At the LAK on r2SCAN geometries level, a Zn atom (bonded to 4 O; 3.68 Å from the defect) at interstitial H (charge -1; as H on metal; nearest metals Zn at 1.7 Å, Zn at 1.7 Å, Zn at 2.6 Å, Zn at 2.8 Å and Zn at 3.3 Å) in amorphous InGaZnO4 (remark: such values missed their lab check; a learned potential made the glass; usually not the lowest form at this charge; includes a lasting rearrangement of the glass) shows a quadrupole coupling C_Q of ⁶⁷Zn of -20.1 MHz.